When trigonal Ga2Al2P3Sb [P3m1, No. 156] is calculated with HSE06 hybrid DFT, the theoretical smallest direct gap is 0.517 eV and the hole mass (harmonic mean over directions) is 0.210 m_e.
We ran r2SCAN meta-GGA on KNaCdTe2 [I-4m2] (remark: without LO-TO splitting) and found that its highest zone-center phonon frequency is 212 cm-1.
We ran r2SCAN meta-GGA on hexagonal YCu2Al3 [P6/mmm, No. 191] (remark: without LO-TO splitting) and found that its highest zone-center phonon frequency is 473 cm-1.
We ran SG4 on cubic CaSnF6 [Fm-3m, No. 225] (at 4 GPa) (remark: without LO-TO splitting) and found that its highest zone-center phonon frequency is 652 cm-1.
We ran r²SCAN+SOC on rhombohedral Lu2Rh3Ge [R-3m, No. 166] and found that its volume is 17.0 Å³/atom.
When tetragonal BeCdO2 [I-42d, No. 122] (at 12 GPa) is calculated with PBEsol+D3(BJ)-ATM, the static dielectric constant is 11.2.
When tetragonal Ti2Mo2GeSi [P4mm, No. 99] is calculated with HISS, the theoretical band gap is 0.00 eV.
We ran DFT-LDA on trigonal RbPbSbBr6 [P312, No. 149] (remark: doubtful: it relaxed to a cell whose proportions differ from the given one's by over 8%) and found that its mean electron effective mass is 0.46 m_e.
We ran DFT-LDA on cubic CrMn2Ru [Fm-3m, No. 225] (remark: doubtful) and found that its lowest optical phonon at the zone centre (negative if imaginary) is 128.4 cm⁻¹.
We ran DFT (PBEsol) on GaAl2N2Sb [P21] and found that its volume is 14.8 Å³/atom.
We ran HSE06 hybrid DFT on orthorhombic VWPd2 [Cmmm, No. 65] and found that its transverse speed of sound in a polycrystal is 3.022 km/s and its elastic Debye temperature is 413.0 K.
When cubic Si3As4 [Fd-3m, No. 227] is calculated with HSE12s, the theoretical band gap is 0.00 eV.